Task: estimate the r²SCAN, for one domain at 0 K result for Li2CO3 in Cmc21, orthorhombic.
Answer: absolute c-axis piezoelectric strain coefficient d33 0.8 pC/N

Task: estimate the r²SCAN with independent particles and optB86b-vdW's gap, at long wavelengths result for TaI2Br2 in Immm, orthorhombic.
Answer: static birefringence Δn (IPA) 0.271 and zero-frequency IPA refractive index n(0) 2.70